Computed values

| formula | space group | theory | site magnetic moment (max.) [μB] | μ0M [T] | min(E_non-FM) − EFM [meV per magnetic atom] |
|---|---|---|---|---|---|
| CrPdKF6 | Pmmm | r2SCAN+U | 2.45 | 0.00 | -83 |